Simulation summary

formula & case & method & remark & electric quadrupole coupling constant C_Q of the O-17 nucleus [MHz] \\
\hline
amorphous InGaZnO4 with a low mass density of 5.53 g cm⁻³ & O atom (bonded to 2 In and 2 Zn; 3.40 Å from the defect) at an O vacancy holding two H (charge +2; as one H on metal and a hydroxyl; the missing O was bonded to 3 In and 1 Ga; nearest metals Ga at 1.9 Å, In at 2.3 Å, In at 2.4 Å, In at 2.6 Å and In at 3.5 Å) & LAK on r2SCAN geometries & such values missed their lab check; a learned potential made the glass; includes a lasting rearrangement of the glass & 2.94 \\